DFT results

1. orthorhombic Ho<sub>2</sub>MgGeO<sub>6</sub>(100) surface (Pca2<sub>1</sub>): band alignment (HSE06, as a correction to r2SCAN) (remark: about 0.4 eV more on a face of like energy; 4f levels left out) conduction-band discontinuity ΔE<sub>C</sub> with respect to GaAs (HSE06 hybrid functional) 1.61 eV
2. Ca2ErTaO6 (Pc), (010) surface, against: GaAs: band alignment (HSE06, as a correction to r2SCAN) (remark: 4f levels left out) conduction-band discontinuity ΔE<sub>C</sub> with respect to GaAs (HSE06 hybrid functional) 2.90 eV, HSE06 VBO for holes coming from GaAs 1.89 eV, HSE06 barrier min(Φ<sub>e</sub>, Φ<sub>h</sub>) for injection from GaAs at the most stable surface 1.89 eV